Computed values

[GGA-PBEsol] Ti-Cu-Al compound TiCuAl2 (P4/mmm, #123): density of states within about 0.4 eV of the Fermi level = 0.480 states/eV per atom
[GGA-PBEsol] B20 MnSi (P213), neutral Si-on-Mn antisite, 32-atom cell: density of states within about 0.4 eV of the Fermi level = 0.736 states/eV per atom, spin polarisation near the Fermi level = -22.89 %, net spin moment of the cell = 12.51 μB, largest spin moment on one atom = 0.966 μB
[rev-vdW-DF2] PtSeTe (P3m1, #156), Cr-on-Pt substitution, 1 of 9 replaced (remark: doubtful): density of states within about 0.4 eV of the Fermi level = 0.318 states/eV per atom
[optB88-vdW] lithium titanium sulfide LiTi3S6 (P-3m1, #164), Zr-on-Ti substitution (site 1 of 2), 1 of 12 replaced: density of states within about 0.4 eV of the Fermi level = 0.353 states/eV per atom
[GGA-PBEsol] SnSiSe4 (P2_1/c, #14): density of states within about 0.4 eV of the Fermi level = 0.246 states/eV per atom
[GGA-PBEsol] lautite (CuAsS): density of states within about 0.4 eV of the Fermi level = 0.114 states/eV per atom
[r²SCAN] PdNiSi2 (Pmn21), In substituting for Si (site 2 of 2), 1 in 16: density of states within about 0.4 eV of the Fermi level = 0.269 states/eV per atom
[rev-vdW-DF2] ReSSe (R3m, #160): density of states within about 0.4 eV of the Fermi level = 0.651 states/eV per atom
[GGA-PBE] InSnO3Br (Pmmm): density of states within about 0.4 eV of the Fermi level = 0.118 states/eV per atom
[LDA] L11 CuNi, Au-on-Cu substitution, with 25% gold: density of states within about 0.4 eV of the Fermi level = 1.250 states/eV per atom, largest spin moment on one atom = 0.128 μB
[GGA-PBE] yttrium zirconium chloride YZrCl2, neutral Y antisite on the Zr site in a sheet, cell size N_atoms = 36 (remark: doubtful): density of states within about 0.4 eV of the Fermi level = 0.697 states/eV per atom
[rev-vdW-DF2] ZrMo2S6 (Cm): density of states within about 0.4 eV of the Fermi level = 0.504 states/eV per atom
[r²SCAN] TaSi4C5 (P3m1, #156), Sb-on-Si substitution (site 1 of 4), 1 of 16 replaced (remark: doubtful: the average over energy may be far from the value at the Fermi level itself, and can even change the other way): density of states within about 0.4 eV of the Fermi level = 0.177 states/eV per atom
[r2SCAN+D3(BJ)] tantalum niobium phosphide Ta2NbP3 (C2, #5): density of states within about 0.4 eV of the Fermi level = 0.192 states/eV per atom
[LDA] B27 titanium monosilicide, neutral Si interstitial, cell size N_atoms = 32: density of states within about 0.4 eV of the Fermi level = 0.472 states/eV per atom
[GGA-PBEsol] Si5C (I-4m2): density of states within about 0.4 eV of the Fermi level = 0.100 states/eV per atom
[WC] BeZnTa6Ga2 (Amm2): density of states within about 0.4 eV of the Fermi level = 0.514 states/eV per atom
[GGA-PBE] VTi4CN4 (R3m, #160), O-on-N substitution (site 3 of 4), with 25% oxygen: density of states within about 0.4 eV of the Fermi level = 0.513 states/eV per atom, spin polarisation near the Fermi level = 18.82 %, net spin moment of the cell = 1.458 μB
[GGA-PBE] TaSiC2 (P3m1, #156), ε_biaxial = +1.5%, strain plane (0001) in the ordered-cell basis: density of states within about 0.4 eV of the Fermi level = 0.244 states/eV per atom
[r²SCAN] LiHg3 (P63/mmc), neutral Li vacancy, under +1.2% of biaxial strain in the (0001) plane, 24-atom cell: density of states within about 0.4 eV of the Fermi level = 0.300 states/eV per atom
[LDA] Pd3Pt2NiGe3 (Pm): density of states within about 0.4 eV of the Fermi level = 0.275 states/eV per atom
[LDA] Lu-Th-Al compound LuThAl6 (P-6m2, #187), neutral He at an interstitial site, cell size N_atoms = 24: density of states within about 0.4 eV of the Fermi level = 0.397 states/eV per atom
[AM05] zirconium carbosulfide MAX phase (P6_3/mmc, #194), neutral S vacancy defect, cell size N_atoms = 32: density of states within about 0.4 eV of the Fermi level = 0.251 states/eV per atom
[GGA-PBE] thallium tungsten chloride Tl2WCl6 (Fm-3m, #225), neutral W antisite on the Tl site, cell size N_atoms = 36: density of states within about 0.4 eV of the Fermi level = 0.827 states/eV per atom
[r²SCAN] SnGe3 (R3m): density of states within about 0.4 eV of the Fermi level = 0.049 states/eV per atom
[r²SCAN] potassium titanium tungsten oxide K2TiWO6 (Amm2, #38) (remark: doubtful: the average over energy may be far from the value at the Fermi level itself, and can even change the other way): density of states within about 0.4 eV of the Fermi level = 0.025 states/eV per atom
[revPBE] zirconium manganese nickel telluride Zr12MnNiTe4 (P-62m, #189): density of states within about 0.4 eV of the Fermi level = 0.789 states/eV per atom
[GGA-PBE] Li-Ag compound LiAg2 (P-3m1, #164): density of states within about 0.4 eV of the Fermi level = 0.299 states/eV per atom
[LDA] Ca-Cu compound CaCu5 (P6/mmm, #191): density of states within about 0.4 eV of the Fermi level = 0.395 states/eV per atom
[r²SCAN] AlGaNP (Pmm2, #25), Zn-on-Ga substitution, 1 of 8 replaced: density of states within about 0.4 eV of the Fermi level = 0.114 states/eV per atom
[GGA-PBEsol] Y-Pt-In compound YPtIn (P31m, #157): density of states within about 0.4 eV of the Fermi level = 0.600 states/eV per atom
[rev-vdW-DF2] TiSnS3Te (P3m1), P substituting for S (site 3 of 3), under -0.5% of biaxial strain in the (0001) plane (on the ordered crystal's own axes), 16.7% P: density of states within about 0.4 eV of the Fermi level = 0.336 states/eV per atom